DFT results

## interfacial Bi in the Mo(110)/SiO2(0001) coincidence interface (crystalline SiO2, α-quartz structure, O-terminated), most favorable segregation site, 1 solute per 1.19 nm², supercell with 17:6 surface cells, rotation angle 4.7°, in-plane strains in SiO2 of -0.9% and -4.3%
r²SCAN results
remark: an idealized interface, with no sites tried inside the SiO2; the partner has distorted
closest Bi-Mo separation at the solute atom: 2.83 angstrom
closest Bi-O separation at the solute atom: 2.97 angstrom
closest Bi-Si separation at the solute atom: 3.41 angstrom
q_Bader of the Bi solute: 0.01 e
volume of the Voronoi polyhedron around the Bi solute: 18.1 Å^3

## Bi at the Σ13 (510)[001] symmetric tilt grain boundary in bcc Mo, most stable site, one solute atom per 0.76 nm²
r²SCAN results
closest Bi-Mo separation at the solute atom: 3.00 angstrom
q_Bader of the Bi solute: -0.29 e
volume of the Voronoi polyhedron around the Bi solute: 20.7 Å^3